First-principles data

At the HSE06-D3(BJ)//r2SCAN+rVV10 level, an inhibitor layer of (3-aminopropyl)triethoxysilane (bound by APTES + OH* → SiC9H22NO3* + H2O) on a-Al$_2$O$_3$ slab with 7.2 surface OH per nm² (supercell area of 1.11 nm²) (remark: r2SCAN+rVV10 missed its lab check on layers' densities and losses; another form of the layer is likelier; one patch of a glass that a learned potential made; some protons have moved; the slab has a lower form) shows an incremental reaction energy per molecule from 0 to 0.9 molecules per nm² of -0.93 eV and an incremental reaction energy per molecule from 0.9 to 1.8 molecules per nm² of -0.56 eV.
According to optB88-vdW on rev-vdW-DF2 geometries, an ordered monolayer of the aminosilane C6H17NSi (O-H* + R-SiMe2(NMe2) → O-SiMe2R* + HNMe2, R = ethyl) on α-quartz SiO2(0001) with 9.7 geminal silanols per nm² (remark: not checked against measurements; a small difference, which magnifies errors) has an incremental reaction energy per added molecule (1.95 → 2.44 nm⁻², negative if exothermic) of -0.9 eV and an incremental reaction energy per added molecule (2.44 → 3.25 nm⁻², negative if exothermic) of 0.5 eV.
At the rev-vdW-DF2 level, an ordered monolayer of the phosphonic acid C8H19O3P (R-PO(OH)2 → RPO3* + H2, R = octyl) on pristine Cu(111) (remark: not checked against measurements; a small difference, which magnifies errors; at one density or more, includes a rearrangement of the surface) shows an incremental reaction energy per added molecule (4.55 → 5.21 nm⁻², negative if exothermic) of 0.3 eV.
At the rev-vdW-DF2 level, an ordered monolayer of the carboxylic acid C13H10O2 (R-COOH → RCOO* + H*, R = biphenyl-4-yl, H* on a surface anion) on bare monoclinic HfO2(-111) (remark: not checked against measurements; a small difference, which magnifies errors) shows an incremental reaction energy per added molecule (2.29 → 4.58 nm⁻², negative if exothermic) of -2.4 eV.
According to optB88-vdW//r2SCAN+rVV10, an inhibitor layer of (diethylamino)trimethylsilane (bound by SiMe3(NEt2) → SiC7H18N* + ½ H2) on bare Ru(0001) surface (supercell area of 1.57 nm²) (remark: r2SCAN+rVV10 missed its lab check on layers' densities and losses; its electronic state is in doubt) has an incremental reaction energy per molecule from 1.9 to 2.5 molecules per nm² of 0.10 eV.
According to optB88-vdW//r2SCAN+rVV10, an inhibitor layer of p-toluidine (bound by toluidine → C7H8N* + ½ H2) on bare W(110) surface (supercell area of 1.48 nm²) (remark: r2SCAN+rVV10 missed its lab check on layers' densities and losses) has an incremental reaction energy per molecule from 0 to 0.7 molecules per nm² of -2.75 eV, an incremental reaction energy per molecule from 0.7 to 1.3 molecules per nm² of -2.61 eV, an incremental reaction energy per molecule from 1.3 to 2 molecules per nm² of -1.46 eV and an incremental reaction energy per molecule from 2 to 2.7 molecules per nm² of 0.78 eV.